Compound  Space group  Case  Method  Remark  Migration barrier at a hydrostatic volumetric strain of -1.5% [eV]  Migration barrier at a hydrostatic volumetric strain of +1.5% [eV]  E$_{m}$ at -2% biaxial (001) in-plane strain [eV]  E$_{m}$ at +2% biaxial (001) in-plane strain [eV]  Diffusion barrier for the most favourable orientation under uniaxial [100] loading, strain -1% [eV]  Diffusion barrier for the most favourable orientation under uniaxial [100] loading, strain +1% [eV]
HfSiO4  I41/amd  In migration by the interstitial mechanism, path: the lowest for long-range travel along one line, charge +1  r2SCAN meta-GGA  a rival form or path lies close; not checked against measurements  0.178  0.179  0.161  0.178  0.278  0.293